DFT results

Task: estimate the ωB97X-D3(BJ) result for gaseous SiHMeCl (name: chlorohydrido(methyl)silicon).
Answer: Hirshfeld spin population on the methyl ligand 0.10 and Hirshfeld spin population on the Cl atom 0.10